Simulation summary

Compound, Space group, Case, Theory, Result
rock-salt ZrN, Fm-3m, +3.6% biaxial strain in the (001) plane, r2SCAN, "ρλ figure of merit for basal-plane transport 7.377 10⁻¹⁶ Ω m²; ρ × λ parallel to the c axis 6.501 10⁻¹⁶ Ω m²; elastic strain energy 51.75 meV atom⁻¹; average in-plane normal stress (+ tensile, − compressive) 17.50 GPa"
Pt2Si, I4/mmm, at 2 GPa, r2SCAN, ρλ figure of merit for basal-plane transport 17.34 10⁻¹⁶ Ω m²; ρ × λ parallel to the c axis 6.265 10⁻¹⁶ Ω m²
hcp hafnium, "P63/mmc, hexagonal", under 1 GPa pressure, r2SCAN, ρλ figure of merit for basal-plane transport 15.18 10⁻¹⁶ Ω m²; ρ × λ parallel to the c axis 12.12 10⁻¹⁶ Ω m²
TaNbMo, P3m1, -, PBEsol, "ρλ figure of merit for basal-plane transport 5.757 10⁻¹⁶ Ω m²; ρ × λ parallel to the c axis 5.732 10⁻¹⁶ Ω m²; Hill-averaged Poisson ratio 0.365; aggregate compressional wave velocity V_P 4.987 km/s; speed of sound (shear waves, polycrystal) 2.300 km/s; Debye temperature from elastic wave velocities 301.7 K"
α-titanium, -, -, PBEsol, ρλ figure of merit for basal-plane transport 12.41 10⁻¹⁶ Ω m²; ρ × λ parallel to the c axis 9.714 10⁻¹⁶ Ω m²
gamma-CuTi, -, -, PBEsol, ρλ figure of merit for basal-plane transport 9.302 10⁻¹⁶ Ω m²; ρ × λ parallel to the c axis 13.63 10⁻¹⁶ Ω m²
tetragonal LaC2, I4/mmm, -, PBEsol, ρλ figure of merit for basal-plane transport 14.10 10⁻¹⁶ Ω m²; ρ × λ parallel to the c axis 9.611 10⁻¹⁶ Ω m²
CsCl-type RuSc, -, (001)-plane biaxial strain: +0.5%, r2SCAN, "ρλ figure of merit for basal-plane transport 6.598 10⁻¹⁶ Ω m²; ρ × λ parallel to the c axis 6.486 10⁻¹⁶ Ω m²; elastic strain energy 0.650 meV atom⁻¹; average in-plane normal stress (+ tensile, − compressive) 1.342 GPa"
B2 LaMg, -, -1% [001] uniaxial strain, PBEsol, "ρλ figure of merit for basal-plane transport 14.34 10⁻¹⁶ Ω m²; ρ × λ parallel to the c axis 14.24 10⁻¹⁶ Ω m²; elastic strain energy 0.188 meV atom⁻¹; uniaxial stress (+ tensile, − compressive) -0.228 GPa"
NiAs-type scandium monotelluride, -, +2.4% [0001] uniaxial strain, PBEsol, "ρλ figure of merit for basal-plane transport 19.43 10⁻¹⁶ Ω m²; ρ × λ parallel to the c axis 12.38 10⁻¹⁶ Ω m²; elastic strain energy 2.582 meV atom⁻¹; uniaxial stress (+ tensile, − compressive) 1.323 GPa"
fcc palladium, -, (001)-plane biaxial strain: +1.5%, PBEsol, "ρλ figure of merit for basal-plane transport 4.014 10⁻¹⁶ Ω m²; ρ × λ parallel to the c axis 4.148 10⁻¹⁶ Ω m²; elastic strain energy 2.306 meV atom⁻¹; average in-plane normal stress (+ tensile, − compressive) 1.638 GPa"
NiAs-type PtSn, P63/mmc, -3.6% biaxial strain in the (0001) plane, r2SCAN, "ρλ figure of merit for basal-plane transport 8.901 10⁻¹⁶ Ω m²; ρ × λ parallel to the c axis 14.78 10⁻¹⁶ Ω m²; elastic strain energy 46.11 meV atom⁻¹; average in-plane normal stress (+ tensile, − compressive) -9.923 GPa"
B1 tantalum monocarbide, -, +2.4% [001] uniaxial strain, PBEsol, "ρλ figure of merit for basal-plane transport 7.015 10⁻¹⁶ Ω m²; ρ × λ parallel to the c axis 7.199 10⁻¹⁶ Ω m²; elastic strain energy 11.87 meV atom⁻¹; uniaxial stress (+ tensile, − compressive) 14.95 GPa"
Ti2HfC2N, "P-3m1, trigonal", -, PBEsol, "ρλ figure of merit for basal-plane transport 12.10 10⁻¹⁶ Ω m²; ρ × λ parallel to the c axis 14.82 10⁻¹⁶ Ω m²; Hill-averaged Poisson ratio 0.201; aggregate compressional wave velocity V_P 8.044 km/s; speed of sound (shear waves, polycrystal) 4.923 km/s; Debye temperature from elastic wave velocities 739.5 K"
scandium carbide ScC2, "P6/mmm, hexagonal", in the unit cell of ScB2, r2SCAN+D3(BJ), ρλ figure of merit for basal-plane transport 5.033 10⁻¹⁶ Ω m²; ρ × λ parallel to the c axis 9.728 10⁻¹⁶ Ω m²
hcp lithium metal, "P63/mmc, hexagonal", "uniaxial strain ∥ [0001]: +3%, transverse dimensions constant", r2SCAN, ρλ figure of merit for basal-plane transport 9.620 10⁻¹⁶ Ω m²; ρ × λ parallel to the c axis 10.90 10⁻¹⁶ Ω m²